monoclinic ordered SiS0.5Se1.5 (space group C2), on the lattice of Ge2SSe3 by WC -> calculated smallest direct gap 2.455 eV
monoclinic ordered CdIn0.5Ga0.5AlO4 (space group Pm) by PBE0@PBE -> calculated smallest direct gap 3.188 eV
As2Se3, sheet by GGA-PBEsol -> calculated smallest direct gap 1.631 eV
orthorhombic ordered Sn0.5Si0.5O2 (space group F222), -3% biaxial strain in the (001) plane by HSE06@PBE -> calculated smallest direct gap 4.095 eV
monoclinic Ga4 N6 Sc1 Y1 (space group Cm), -2.4% biaxial strain in the (001) plane by GGA-PBE -> calculated smallest direct gap 3.012 eV
Cs2TlBiBr6 (space group Fm-3m), +1.5% biaxial strain in the (001) plane by HSE -> calculated smallest direct gap 2.440 eV
monoclinic ordered W0.25Mo0.75S1.5Se0.5 (space group Cm), +4.5% biaxial strain in the (100) plane by HSE06@PBE -> calculated smallest direct gap 1.471 eV
H2HgSiO4 (space group Pm) by HSE -> calculated smallest direct gap 2.729 eV
monoclinic Bi1 Ge2 Sb3 Te8 (space group Pm), -0.75% biaxial strain in the (001) plane by HSE06@PBE (remark: doubtful: the step to a band edge, which was taken from another method's bands, may not hold here) -> calculated smallest direct gap 0.495 eV
orthorhombic Al1 In2 Sb3 (space group Imm2) by HSE06@PBE -> calculated smallest direct gap 0.880 eV
TiSn2S6 (space group P-3m1) by PBE+D3(BJ) -> calculated smallest direct gap 0.580 eV
orthorhombic Cs1 In1 O1 S1 (space group Pmm2), at 4.5 GPa by r²SCAN -> calculated smallest direct gap 1.082 eV